Calculated properties

Calculations on BaMgO<sub>2</sub> (P4/mmm) with PBEsol (remark: doubtful: the cell and its end members may not have kept one structure) yield a ΔH<sub>mix</sub> relative to MgO (Fm-3m) and BaO (Fm-3m) of 601.4 meV/atom.

With LDA (VWN), we obtain for BaMg<sub>3</sub>O<sub>4</sub> (Pm-3m) (remark: doubtful: it includes the strain energy of another functional's geometry) a ΔH<sub>mix</sub> relative to MgO (Fm-3m) and BaO (Fm-3m) of 669.0 meV/atom.